Calculated properties

O interstitial at SiO2/polar GaN interfaces, 0.2 Å into the GaN from interface 1, the Ga face, (0001), of GaN against SiO2, bonded to 4 Ga at charge +2, bonded to 3 Ga at charge -2 by TASK (remark: one site in one model; shallow levels aren't counted; includes a wider rearrangement of the stack; the defect moves or rebonds away from this site; its depth differs with its charge) → preferred charge state in the p-type limit (Fermi level at the GaN VBM) 2 e, stable charge q at the GaN conduction-band edge Fermi level position -2 e
N vacancy near the interface of Si3N4 on the polar faces of GaN, interface 1 between GaN (Ga face, (0001)) and amorphous Si3N4, 3.4 Å into the Si3N4 by HISS (remark: one site in one model; shallow levels aren't counted) → preferred charge state in the p-type limit (Fermi level at the GaN VBM) 1 e, stable charge q at the GaN conduction-band edge Fermi level position -1 e